Computed values

Crystal  Space group  Case  Theory  Remark  Result
amorphous In-Ga-Zn oxide (In:Ga:Zn = 1:3:6)  -  H atom (neighbours Ga at 1.61 Å (which has 3 O), Zn at 2.08 Å (4 O); nearest O at 2.59 and 2.67 Å) at an O vacancy holding one H (charge +1; as H on metal; the missing O was bonded to 2 Ga and 2 Zn; nearest metals Zn at 1.8 Å, Ga at 1.9 Å, Ga at 2.4 Å, Zn at 2.4 Å and Ga at 3.5 Å)  LAK on r²SCAN geometries  such values missed their lab check, which had only other elements; a learned potential made the glass  ²H quadrupole coupling constant C_Q 0.068 MHz; asymmetry parameter η of the electric field gradient tensor 0.16
a-InGaZnO4 (cooling rate 270 K/ps)  -  Ga atom (bonded to 4 O; 3.90 Å from the defect) at an O vacancy (charge +2; the missing O was bonded to 1 In and 2 Ga; nearest metals Ga at 2.0 Å, In at 2.1 Å, In at 2.8 Å, Ga at 3.0 Å and Ga at 3.1 Å)  LAK on r²SCAN geometries  such values missed their lab check; a learned potential made the glass  nuclear quadrupole coupling constant C_Q of ⁷¹Ga 9.2 MHz
amorphous multicomponent oxide with In, Ga and Zn cations in a mole ratio of 2:1:2  -  Ga atom (bonded to 4 O; 3.41 Å from the defect) at interstitial H (charge -1; as H on metal; nearest metals Zn at 1.6 Å, In at 1.9 Å, Ga at 3.4 Å, Zn at 3.5 Å and Zn at 3.5 Å)  LAK on r²SCAN geometries  such values missed their lab check; a learned potential made the glass; usually not the lowest form at this charge; the sign means little, as η is near 1  nuclear quadrupole coupling constant C_Q of ⁷¹Ga 7.0 MHz
α-cristobalite SiO2(101) with 4.9 single silanols per nm²  -  etch step (*O)3SiF + HF(g) → (*O)2SiF2 + *OH (HF breaking the Si-O back bond; biaxially strained by +2%), 1.70 nm² cell  r²SCAN+rVV10  -  outward supercell dipole with surface-bound products minus that of the starting surface 0.08 e Å
clean Ru(0001) surface  -  band of the symmetric Ru-N stretch of N bonded to two C and two Ru (mixed with the motion of the slab's own bonds; one mode per cell) at the reacting site after the step SiMe3* → SiMe2* + Me* (earlier: SiMe3(NMe2) dissociates at its bond to NMe2), in-plane cell area of 1.0 nm²  PBEsol  not checked against measurements; the product may have lower forms  out-of-plane IR intensity per cell 0.7 km/mol
gaseous CrO2(OEt)2  -  name: diethoxodioxochromium  B2GP-PLYP-D3(BJ)//ωB97X-D3(BJ)  not checked against measurements; the double hybrid and the other functionals disagree; spin-contaminated  vertical ionization energy 13.33 eV; EA_ad 1.15 eV; vertical detachment energy of the anion 1.50 eV
ZnO  -  Ag_Zn–H_i center, charge +1, spin 1/2, about Cs symmetry, nucleus: O with 3 Zn at 2.01 Å and 1 Ag at 2.17 Å, 2.17 Å from the atom with the most spin  r²SCAN on HSE06 geometries  sensitive to the k-mesh  ¹⁷O quadrupolar coupling constant C_Q -4.00 MHz; N↑ − N↓ in the atom's Voronoi cell 0.214 electrons
monoclinic HfO2  No. 14  Si_Hf–Cu_i center, charge +1, atom: Si with 5 O at 1.67 to 1.89 Å and 1 Cu at 2.34 Å, part of the defect  r²SCAN ΔSCF  such values missed their lab check; the frozen core may make Si's shifts 10 to 20% too large  Si 2p core-level binding energy shift relative to substitutional Si on the Hf site in charge state 0 0.18 eV; initial-state contribution to the Si 2p core-level shift relative to substitutional Si on the Hf site in charge state 0 0.51 eV; core-hole screening contribution to the Si 2p binding-energy shift with respect to substitutional Si_Hf with charge 0 -0.33 eV